DFT results

## Ga2CuPdBa [P4/nmm, No. 129]
PET-OMat-S (machine-learned potential) results
remark: without LO-TO splitting
highest Γ-point phonon frequency: 183 cm^-1